Calculated properties

Within r2SCAN+D3(BJ)-ATM, Zr substituting for Zn (site 1 of 8) in ZnS (space group P3m1) (1 in 24) is found to have a calculated maximum gap around the Fermi energy of 2.279 eV and a calculated E_LUMO − E_HOMO of 0.070 eV. When undoped ZnS (zinc blende, F-43m) is measured, the band gap is 3.68 eV (direct, bulk).
A neutral Se vacancy defect (v_Se) (site 3 of 5) in In7GaTe3Se5 (space group P3m1) (48-atom simulation cell) was studied in rVV10, where its calculated maximum gap around the Fermi energy equals 0.288 eV and its calculated E_LUMO − E_HOMO equals 0.288 eV.
LiNbO3-type ZnGeO3 (space group R3c) was studied in rVV10, where its calculated maximum gap around the Fermi energy equals 1.778 eV and its calculated E_LUMO − E_HOMO equals 1.778 eV.
Hf substituting for Y (Hf_Y) in 3R delafossite YCuO2 (1 in every 7 substituted) was studied in hybrid DFT (HSE06), where its calculated maximum gap around the Fermi energy equals 3.658 eV and its calculated E_LUMO − E_HOMO equals 0.000 eV. When undoped YCuO2 (phase not stated) is measured, the optical gap is 3.5 eV.